First-principles data

Task: estimate the HSE06 result for a molybdenum interstitial defect in 4H-SiC (4H polytype, charge +1, spin 1/2, about C3v symmetry, nucleus: Si with 4 C at 1.88 to 1.89 Å, 3.67 Å from the atom with the most spin, mean of 3 alike) (remark: the isotropic part lacks core polarization).
Answer: smallest-magnitude principal value of the ²⁹Si hyperfine tensor -8.73 MHz, ²⁹Si A-tensor principal component of second-largest magnitude -8.90 MHz and largest-magnitude principal value of the ²⁹Si hyperfine tensor -12.4 MHz

Q: What does HSE06 give for Pt on Si's site next to interstitial Li in diamond cubic Si (Fd-3m) (charge 0, spin 1/2, about C1 symmetry, nucleus: Si with 3 Si at 2.35 to 2.38 Å, 1 Pt at 2.36 Å and 1 Li at 2.67 Å, 2.36 Å from the atom with the most spin) (remark: the ground state is unsure; the isotropic part lacks core polarization)?
A: The smallest-magnitude principal value of the ²⁹Si hyperfine tensor is -83.9 MHz, the ²⁹Si A-tensor principal component of second-largest magnitude is -85.0 MHz and the largest-magnitude principal value of the ²⁹Si hyperfine tensor is -144 MHz.